First-principles data

At the PET-OMat-S (machine-learned potential) level, the (100) face of tetragonal Au<sub>2</sub>CoZn<sub>5</sub> [I4/mmm, no. 139] (5.9 Å film) shows a surface energy of 0.97 J/m².
At the vdW-DF3-opt1 level, the (100) face of tetragonal MgO<sub>4</sub>Se [I-4, no. 82] (5.4 Å film) (remark: doubtful: it includes the strain energy of another functional's geometry) shows a surface energy of 0.42 J/m².
At the HSE06 hybrid DFT level, the (101) surface of ScHf4Zn5 [P4/mmm] (9.6 Å film) (remark: doubtful: it includes the strain energy of another functional's geometry) shows a surface energy of 1.95 J/m².
According to HSE06 hybrid DFT, the (11-20) surface of RbLiPdF6 [P312] (5.2 Å film) has a surface energy of 0.80 J/m².
According to r2SCAN meta-GGA, the (110) face of tetragonal S<sub>4</sub>Ti<sub>5</sub> [I4/m, no. 87] (13.2 Å film) has a surface energy of 0.68 J/m².
According to GGA-PBEsol, the (100) face of orthorhombic PdTa<sub>5</sub> [Cmmm, no. 65] (6.9 Å film) has a surface energy of 2.54 J/m².
At the GGA-PBEsol level, the (10-10) surface of HfN [P63/mmc] (8.1 Å film) shows a surface energy of 2.42 J/m².
At the HSE06 hybrid DFT level, the (010) surface of NbSn [Cmcm] (10.2 Å film) (remark: doubtful: it includes the strain energy of another functional's geometry) shows a surface energy of 1.24 J/m².
According to r2SCAN+SOC, the (001) face of monoclinic C<sub>4</sub>Ta<sub>2</sub>Ti<sub>3</sub> [C2/m, no. 12] (19.6 Å film) (remark: doubtful: it includes the strain energy of another functional's geometry) has a surface energy of 2.70 J/m².
At the SevenNet-0 (machine-learned potential) level, the (001) surface of HfSn2GeO8 [Immm] (10.0 Å film) shows a surface energy of 1.00 J/m².
According to SevenNet-l3i5 (machine-learned potential), the (010) face of monoclinic CoGa<sub>2</sub>Mg [P2<sub>1</sub>/c, no. 14] (10.7 Å film) has a surface energy of 1.00 J/m².
At the HSEsol level, the (010) face of orthorhombic InTi<sub>2</sub> [Cmcm, no. 63] (14.4 Å film) (remark: doubtful: it includes the strain energy of another functional's geometry) shows a surface energy of 1.71 J/m².